| compound | symmetry | case | theory | remark | result |
|---|---|---|---|---|---|
| atomic I adsorbed on Si-terminated C54-TiSi2(111) precovered with 1.7 C6H6 per nm² | - | A = 1.82 nm² | rev-vdW-DF2 | this method missed its lab check on clean surfaces; the clean surface's cell may differ in width | adsorption energy penalty vs. the clean surface (positive = weaker binding) -0.13 eV |
| gallium mononitride | - | nearest-neighbor Cd_Ga–Zn_Ga pair, charge 0, spin 1, about C1 symmetry, nucleus: Ga with 4 N at 1.90 to 1.95 Å, 3.36 Å from the atom with the most spin | hybrid DFT (HSE06) | the isotropic part lacks core polarization | gallium-69 hyperfine parameter along the principal axis of weakest coupling -44.2 MHz; ⁶⁹Ga principal hyperfine coupling constant (second largest in magnitude) -46.5 MHz; largest-magnitude principal value of the ⁶⁹Ga hyperfine tensor -47.0 MHz |
| S at the coherent Σ3 (112)[1-10] twin STGB of W (bcc) | - | taking the place of tungsten atoms, 8.13 solute atoms per square nanometre | DFT (r2SCAN) | the solute changed the boundary's structure | smallest distance between an sulfur atom and any tungsten atom 2.37 Å; minimum S–S separation 2.74 Å; S solute Bader net charge -1.03 e; expansion normal to the boundary relative to the clean boundary -0.24 Å |
| α-quartz SiO2(0001) surface with a geminal silanol density of 9.7 nm⁻² | - | ordered monolayer of the aminosilane C10H16F9NSi (O-H* + R-SiMe2(NMe2) → O-SiMe2R* + HNMe2, R = 1H,1H,2H,2H-perfluorohexyl), surface density 1.95 molecules per nm², 2 in each cell | rev-vdW-DF2 | this kind of calculation missed its lab check; such tilts were far too large | average tilt of the tails away from the perpendicular to the surface 51 ° |
| 4H-SiC(0001), with one OH on each top Si atom | - | band of the O-H stretch of hydrogen-bonded OH bonded to Si (9 modes per cell) at the reacting site before the step O-H* + MoO2Cl2 → O-MoO2Cl* + HCl, 1.0 nm² cell | r2SCAN+rVV10 | an idealized termination | lower end of the band's harmonic frequency range 3636 cm^-1; maximum harmonic wavenumber among the band's modes 3663 cm^-1 |
| amorphous indium gallium oxide with an atomic In:Ga ratio of 1:5 | - | O atom (of a hydroxyl; neighbours Ga at 1.86 Å (which has 5 O), In at 2.26 Å (6 O); H at 0.982 Å; 0.98 Å from the defect) at interstitial H (charge +1; as a hydroxyl; nearest metals Ga at 2.3 Å, Ga at 2.5 Å, Ga at 2.7 Å, In at 2.9 Å and In at 3.1 Å) | LAK ΔSCF on r2SCAN geometries | a learned potential made the glass; without the cell's charged background, about 0.2 eV higher per unit of positive charge | O 1s core-level shift (CLS) from the mean O binding energy in the pristine film 0.83 eV |
| gallium monoarsenide | - | nearest-neighbor Ga_As–O_As pair, charge -1, Cs symmetry, local vibrational mode: the highest of 2 found about its light atoms | HSE06 at r2SCAN's lattice | - | ω_harm (64-site cell, 1 k-point) 390 cm^-1 |
| rhenium | P63/mmc | freestanding 1.19-nm-thick (10-10)-oriented thin film, 10 atomic layers, Re termination top and bottom, bulk-truncated d_12 = 0.80 Å | DFT (r2SCAN) | not checked against measurements | formation energy per atom relative to the parent bulk crystal at 0 K 0.470 eV per atom; (E − E_bulk)/A at 0 K (A the nominal surface area) 3.06 J/m^2 |